DFT results

AuAg4CuSn4 (Pm), +1% biaxial strain in the (100) plane, other dimensions held; DFT (PBEsol); mean distance to the closest neighbouring atom: 2.781 Å; minimum first-shell distance around Ag: 2.695 Å; longest Ag bond length in the first coordination shell: 3.533 Å